Calculated properties

crystal	case	method	remark	result
GaN in the NaCl (B1) structure containing 16.7% magnesium and 16.7% titanium on the metal sites	zero stress, one Ga₃₂Mg₈Ti₈N₄₈ special quasirandom structure (SQS)	r²SCAN	the same calculation in r2SCAN+rVV10 missed its lab check	ΔE vs. wurtzite (B4) 490.1 meV per formula unit
wurtzite AlN containing 16.7 at.% lanthanum relative to total cations	(0001) growth plane, -3% biaxial strain, disorder represented by a single quasi-random Al₄₀La₈N₄₈ supercell	r²SCAN	not checked against measurements	longitudinal acoustic velocity along c (open circuit) 9.04 km/s